Simulation summary

Compound & Symmetry & System & Theory & Remark & Result \\
\hline
Pb2CuTeO6 & I4/m, #87 & - & r²SCAN & - & CBM effective mass 1.59 m0 \\
NbMoN2 & P-6m2, #187 & at 15 GPa & WC & - & average DOS within approximately ±0.2 eV of the Fermi level 0.357 states/eV per atom \\
Hf3ZrN4 & Cmmm & - & PBE & - & distance from nitrogen to the furthest atom in its first coordination sphere 2.309 Å \\
ZrMo3N4 & P-3m1, #164 & shear strain of +3.38% between the [1-100] and [0001] directions & r2SCAN+D3(BJ)-ATM & - & average DOS within approximately ±0.2 eV of the Fermi level 0.376 states/eV per atom \\
Ga2SeS & R3m & - & PBE+D3(BJ) & - & atomic volume 22.9 Å³ per atom \\
tetragonal perovskite PbVO3 & - & - & HSE06 & - & maximum atom-resolved spin moment 0.998 μ_B \\
normal spinel Mg2SnO4 & - & at 2.5 GPa & LDA & - & atomic volume 10.8 Å³ per atom \\
CaCu5-type SrCu5 & P6/mmm, #191 & -2% biaxial strain parallel to (0001) & LDA (VWN) & doubtful & average DOS within approximately ±0.2 eV of the Fermi level 0.485 states/eV per atom \\